Computed values

Q: What does HSE06 + SOC give for electrons in Sr2Ca2P2O (I4/mmm)?
A: The peak thermoelectric power factor per relaxation time at 300 K is 2.9 ×10¹⁰ W/(m K² s), the peak thermoelectric power factor per relaxation time at 600 K is 7.6 ×10¹⁰ W/(m K² s) and the peak thermoelectric power factor per relaxation time at 900 K is 13 ×10¹⁰ W/(m K² s).

Task: estimate the r²SCAN + SOC result for n-type carriers in Sr2ZnTe2F2 (P-4m2, tetragonal).
Answer: largest ratio of power factor to scattering time at 300 K with a thermopower of at least 100 μV/K in magnitude 2.2 ×10¹⁰ W/(m K² s)

Q: What does HSE06 + SOC give for n-type carriers in ordered Na0.25Li0.75NH2 (I-4, tetragonal)?
A: The peak thermoelectric power factor per relaxation time at 300 K is 3.1 ×10¹⁰ W/(m K² s), the peak thermoelectric power factor per relaxation time at 600 K is 8.5 ×10¹⁰ W/(m K² s) and the peak thermoelectric power factor per relaxation time at 900 K is 15 ×10¹⁰ W/(m K² s).

Q: What does r²SCAN + SOC give for free holes in Cu2GeS3 (copper germanium sulphide) (Imm2, orthorhombic) (remark: The undoped crystal's own electrons and holes change the coefficient by 10 μV/K or more up to 10²⁰ per cm³ at 300 K, up to 10²⁰ at 600 K and up to 10²¹ at 900 K, and the second set's often at heavier doping and lower temperature too. Those values, of which some even have their sign reversed, hang on the overlap, and on giving electrons and holes the same relaxation time. r2SCAN can close a real gap. HSE06 gives these bands a gap of 0.65 eV)?
A: The largest ratio of power factor to scattering time at 300 K with a thermopower of at least 100 μV/K in magnitude is 7.3 ×10¹⁰ W/(m K² s).

Q: What does r²SCAN + SOC give for free holes in ordered Sr0.5Ca0.5AlSiN3 (P1, triclinic)?
A: The peak thermoelectric power factor per relaxation time at 300 K is 7.2 ×10¹⁰ W/(m K² s), the peak thermoelectric power factor per relaxation time at 600 K is 17 ×10¹⁰ W/(m K² s) and the peak thermoelectric power factor per relaxation time at 900 K is 27 ×10¹⁰ W/(m K² s).

Q: What does HSE06 + SOC give for n-type carriers in K2AgAs (Cmcm, orthorhombic)?
A: The largest ratio of power factor to scattering time at 300 K with a thermopower of at least 100 μV/K in magnitude is 4.0 ×10¹⁰ W/(m K² s), the largest ratio of power factor to scattering time at 600 K with a thermopower of at least 100 μV/K in magnitude is 16 ×10¹⁰ W/(m K² s) and the largest ratio of power factor to scattering time at 900 K with a thermopower of at least 100 μV/K in magnitude is 35 ×10¹⁰ W/(m K² s).

Q: What does r²SCAN + SOC give for n-type carriers in TlSe-type thallium indium selenide (remark: The undoped crystal's own electrons and holes change the coefficient by 10 μV/K or more up to 10¹⁸ per cm³ at 900 K, and the second set's often at heavier doping and lower temperature too. Those values hang on the gap, and on giving electrons and holes the same relaxation time. r2SCAN usually makes a gap too narrow. HSE06 gives these bands a gap of 0.89 eV)?
A: The largest ratio of power factor to scattering time at 300 K with a thermopower of at least 100 μV/K in magnitude is 3.1 ×10¹⁰ W/(m K² s) and the largest ratio of power factor to scattering time at 600 K with a thermopower of at least 100 μV/K in magnitude is 12 ×10¹⁰ W/(m K² s).

Q: What does r²SCAN + SOC give for electrons in ThFe4P12 (Im-3) (remark: The undoped crystal's own electrons and holes change the coefficient by 10 μV/K or more up to 10¹⁸ per cm³ at 600 K and up to 10¹⁹ at 900 K, and the second set's often at heavier doping and lower temperature too. Those values, of which some even have their sign reversed, hang on the gap, and on giving electrons and holes the same relaxation time. r2SCAN usually makes a gap too narrow. HSE06 gives these bands a gap of 1.05 eV)?
A: The peak thermoelectric power factor per relaxation time at 300 K is 29 ×10¹⁰ W/(m K² s), the peak thermoelectric power factor per relaxation time at 600 K is 56 ×10¹⁰ W/(m K² s) and the peak thermoelectric power factor per relaxation time at 900 K is 70 ×10¹⁰ W/(m K² s).

Q: What does HSE06 + SOC give for n-type carriers in YAgSeS (P2_1, monoclinic)?
A: The largest ratio of power factor to scattering time at 300 K with a thermopower of at least 100 μV/K in magnitude is 2.7 ×10¹⁰ W/(m K² s) and the largest ratio of power factor to scattering time at 600 K with a thermopower of at least 100 μV/K in magnitude is 33 ×10¹⁰ W/(m K² s).

Task: estimate the HSE06 + SOC result for free holes in LiTaO3 (lithium metatantalate) (Cmcm, orthorhombic).
Answer: peak thermoelectric power factor per relaxation time at 300 K 13 ×10¹⁰ W/(m K² s), peak thermoelectric power factor per relaxation time at 600 K 40 ×10¹⁰ W/(m K² s) and peak thermoelectric power factor per relaxation time at 900 K 56 ×10¹⁰ W/(m K² s)

Q: What does HSE06 + SOC give for n-type carriers in MgSb4Se7 (C2/m, monoclinic)?
A: The peak thermoelectric power factor per relaxation time at 300 K is 2.7 ×10¹⁰ W/(m K² s), the peak thermoelectric power factor per relaxation time at 600 K is 11 ×10¹⁰ W/(m K² s) and the peak thermoelectric power factor per relaxation time at 900 K is 25 ×10¹⁰ W/(m K² s).

Q: What does HSE06 + SOC give for free holes in NaYTiO4 (Pbcm, orthorhombic)?
A: The peak thermoelectric power factor per relaxation time at 300 K is 5.9 ×10¹⁰ W/(m K² s), the peak thermoelectric power factor per relaxation time at 600 K is 13 ×10¹⁰ W/(m K² s) and the peak thermoelectric power factor per relaxation time at 900 K is 23 ×10¹⁰ W/(m K² s).